First-principles data

Crystal & System & Functional & Remark & Harmonic normal-mode frequency [cm⁻¹] & Harmonic frequency with H replaced by D [cm⁻¹] \\
\hline
Q³ α-cristobalite SiO$_2$(101) surface (4.9 SiOH nm⁻²) & band of the Zn-C stretch of CH2 bonded to C and Zn (one mode per cell) at the reacting site after the step O-SiMe3* + ZnEt2 → O-ZnEt* + SiMe3Et (earlier: SiMe3(NMe2) binds at O-H and loses NMe2 as HNMe2), 1.6 nm² surface cell & r2SCAN+rVV10 & such values missed their lab check in r2SCAN+rVV10; the product may have lower forms; less sure, as it couples to atoms that were held & 520 & 480 \\